DFT results

## Rb2PtC2 [P-3m1]
r2SCAN, averaged at 300 K, over all directions results
⟨m_h*⟩: 0.48 mₑ

## KAgTe [P63/mmc, No. 194]
r²SCAN results
magnetization M: 0.00 Bohr magnetons per atom

## (101) Nb4WSi3 surface [I4/mcm, No. 140]
r²SCAN results
surface energy: 2.39 J/m^2

## Sc2GeO5 [C2/c, No. 15]
HSE06 results
magnetization M: 0.00 Bohr magnetons per atom

## TiTe5 [Cmcm], (041) surface
r2SCAN+rVV10 results
electron work function: 4.66 eV

## ilmenite-type ZnMnO3
r²SCAN results
cell volume per atom: 9.7 Å³/atom

## Sr6Si2O [P21/c, No. 14], arsenic interstitial defect
the study of a defect (r2SCAN, against HSE06's band edges) results
ΔH_f of the defect at E_F = E_VBM + E_g/2 in its most favorable growth limit: 0.64 eV
interstitial formation energy at mid-gap (elemental reference): -2.82 eV

## FeSi8As7S8 [P1, No. 1]
HSE06 results
calculated smallest direct gap: 0.99 eV

## CdSb2Se4 [C2/m, No. 12]
HSE06 results
calculated bandgap energy: 1.40 eV

## (101) Bi16O25 surface [I-42m, No. 121]
r²SCAN results
remark: perhaps lowered by a distortion
surface energy: 0.34 J/m^2

## HgMoO4 [I41/a, No. 88]
HSE06 results
calculated smallest direct gap: 3.26 eV
calculated band gap with SOC: 3.10 eV
crystal density: 7.62 g/cm^3
decomposition energy (negative if stable): 53 meV per atom

## (101) orthorhombic W2C surface
r²SCAN results
electron work function: 4.43 eV
experimental value: W2C (phase not stated): work function = 3.8 eV

## BiAl7Ge8O28 [P1, No. 1]
HSE06 results
calculated bandgap energy: 5.31 eV

## Li2SrGeSe4 [I-42m, No. 121]
HSE06+D3 results
cell volume per atom: 22.7 Å³/atom

## (12-31) Ta7Ru6B8 surface [P6/m, No. 175]
r2SCAN+rVV10 results
electron work function: 4.71 eV

## PbMg4Ti5O16 [Cm, No. 8]
r2SCANh results
calculated smallest direct gap: 3.48 eV
calculated band gap with SOC: 3.38 eV
crystal density: 4.56 g/cm^3
decomposition energy (negative if stable): 92 meV per atom

## HfNb4Sb4 [I4/m, No. 87]
r²SCAN results
average energy of a set of vacancies: 2.67 eV

## Y4Mg3Rh2 [P2/m, No. 10]
r²SCAN results
modulus of elasticity in shear: 24 GPa
Young's modulus: 63 GPa

## BeTe [F-43m], Pb on Te's site
r2SCAN, against HSE06's band edges results
defect donor level below the conduction band edge: 2.00 eV
acceptor level above the VBM: 1.52 eV
deepest defect level measured from the nearest band edge: 1.18 eV

## Sr5V3O13 [P63/m, No. 176]
r2SCAN+rVV10 results
cell volume per atom: 15.3 Å³/atom

## double perovskite LiLa2IrO6
r²SCAN results
calculated smallest direct gap: 0.20 eV

## (301) MnPt8 surface [I4/mmm, No. 139], slab: large
learned potential, on a structure that it relaxed and DFT didn't results
E_ads(C) from an ML potential on its own relaxed geometry without DFT relaxation: 1.88 eV
CO adsorption energy E_ads by machine-learned force field (MLFF-optimised geometry, not re-optimised with DFT): -1.59 eV
MLIP adsorption energy of C relative to that of CO (MLIP-relaxed structure, no DFT relaxation): 3.47 eV

## LaNd2Co [Pnma]
r²SCAN results
enthalpy of formation: -0.01 eV atom⁻¹

## hexagonal GeSb2Te4 [R-3m]
r2SCAN+rVV10 results
bulk modulus K: 34 GPa

## (21-31) Hf3Ru3SiAs2 surface [P-62m, No. 189]
r²SCAN results
surface energy: 1.85 J/m^2

## KSmSe2 [R-3m, No. 166]
DD-RSH-CAM results
remark: 4f levels left out
bandgap calculated with the DD-RSH-CAM functional: 3.22 eV

## La36W5SbO72 [P-1]
PBEsol results
magnetization M: 0.00 Bohr magnetons per atom

## (100) V3Ni4As4 surface [Pm, No. 6]
RPBE results
remark: on the first side of (100), next to Ni and V
E_a(H2(g) dissociative adsorption, RPBE): 0.19 eV
DFT-RPBE transition state energy for dissociative chemisorption of H2: 0.19 eV
dissociative chemisorption energy of H2 with fragments on neighbouring sites at the RPBE level: -0.49 eV

## Y2Al [Pnma]
r²SCAN results
calculated bandgap energy: 0.00 eV

## pyrite-type NiS2 [Pa-3]
HSE06 results
calculated bandgap energy: 2.25 eV
experimental value: band gap = 0.3 eV (pyrite)

## Nb3SeS3 [P63/m, No. 176]
r²SCAN results
magnetization M: 0.00 Bohr magnetons per atom

## Zr3Al3C5 [P63/mmc], neutral C vacancy
r²SCAN results
change in total supercell magnetisation on introducing a vacancy: 0.00 μB